DFT results

HSE06+D3(BJ) run on ordered In0.625Ga0.375Se (space group P3m1, #156), aluminum incorporated on the indium sublattice (site 5 of 5), 1 in 15 finished: theoretical widest gap near the Fermi level = 1.273 eV, theoretical gap between filled and empty levels = 1.273 eV
MACE-MPA-0 (machine-learned potential) run on Ge3N4 (space group I41/amd, #141), zinc incorporated on the germanium sublattice (4-fold site), 1 in 12 finished: substitution energy = 0.44 eV
r2SCAN+D3(BJ) run on Hf2PtSe4Te2, isolated sheet (remark: doubtful) finished: ionization potential = 5.02 eV
DFT-HSE06 run on Al4CuNi2 (space group C2/m, #12) finished: bulk modulus = 133 GPa
DFT-PBEsol run on ordered AlAs0.5Sb0.5 (space group P3m1, #156), (11-20)-oriented surface, 10.4 Å film finished: electron affinity = 3.99 eV
DFT (LDA) run on O8Ti3W (space group Immm, #71), (010)-oriented surface, 9.8 Å film finished: net magnetic moment = 0.06 μB per atom
MACE-MPA-0 (machine-learned potential) run on K2TlInO4 (space group P2/m), neutral In-on-Tl antisite, 32-atom cell, from the pure elements finished: formation energy = -2.17 eV
r2SCAN+rVV10 run on YMoN3 (space group P21/m), (110) surface, 8.9 Å film finished: electron affinity = 3.92 eV
DFT-HSE06 run on AgAuBr4Cl2Cs2 (space group I4/mmm, #139), (100)-oriented surface, 15.1 Å film finished: electron affinity = 4.95 eV
DFT (LDA) run on Cd2HgTe3, (010)-oriented film, about 14 Å thick ({110} on the underlying cubic axes), with Se for the outermost Te finished: ionization potential = 5.40 eV
DFT (LDA) run on HfS2Se2Ta (space group C2/m, #12), bromine incorporated on the sulfur sublattice, 1 in 12 (remark: doubtful: it includes the strain energy of another functional's geometry) finished: substitution energy = -0.31 eV
BEEF-vdW run on Ti2AlC MAX phase (space group P63/mmc), Ru substituting for Al, 1 in 8 finished: density of states within about 0.4 eV of the Fermi level = 0.558 states/eV per atom
DFT-PBEsol run on HRhS2, phosphorus incorporated on the sulfur sublattice (4-fold site) in a sheet, 1 in 16 (remark: doubtful) finished: work function = 5.32 eV
DFT-HSE06 run on Ca3InGa, (001) film, about 8 Å thick ({110} on the underlying tetragonal axes), with Y for the outermost Ca finished: theoretical band gap = 0.00 eV
DFT-PBEsol run on BaMgAu2Zn, (100) film, about 9 Å thick, with Ag for the outermost Au finished: mean distance to the nearest neighbour = 2.800 Å, height between the outermost atoms = 6.556 Å, distance from a replaced site to the nearest atom of the rest of the film = 2.614 Å
DFT-HSE06 run on Ga2GeS (space group I-42d), (110) surface, 4.0 Å film finished: ionization potential = 5.51 eV
DFT-r2SCAN run on ilmenite NiO3Ti (space group R-3, #148), molybdenum incorporated on the titanium sublattice, 1 in 8 (remark: not the ground state; doubtful) finished: net spin moment of the cell = 14 μB, largest spin moment on one atom = 1.656 μB
mBEEF run on Al6AsNP4 (space group Pm, #6), neutral nitrogen-on-phosphorus antisite (site 1 of 4), 24-atom cell, from the pure elements (remark: doubtful: it includes the strain energy of another functional's geometry) finished: formation energy = 0.26 eV
DFT-PBEsol run on ZrO2, (110) film, about 7 Å thick finished: electron affinity = 2.24 eV
DFT-r2SCAN run on AgIn4SbSe8 (space group R3m), neutral Se vacancy (next to 3 In and 1 Sb), 28-atom cell finished: mean outward shift of the defect site's first shell of neighbours = -0.074 Å, largest shift of a host atom = 0.686 Å
HISS run on Pd2AgZn (space group Fm-3m), neutral Zn vacancy, 32-atom cell finished: density of states within about 0.4 eV of the Fermi level = 0.147 states/eV per atom
DFT-r2SCAN run on SrCa3Zn2 (space group P4mm) finished: density of states within about 0.4 eV of the Fermi level = 0.778 states/eV per atom
DFT-PBEsol run on AgNi2Si, (110)-oriented film, about 8 Å thick (on the ordered crystal's own axes), with Zn for the outermost Ag finished: mean distance to the nearest neighbour = 2.362 Å, height between the outermost atoms = 5.947 Å, distance from a replaced site to the nearest atom of the rest of the film = 2.597 Å
DFT-r2SCAN run on Al6Co2Ni3Pt (space group P2/m, #10), (100)-oriented surface, 6.1 Å film finished: net magnetic moment = 0.18 μB per atom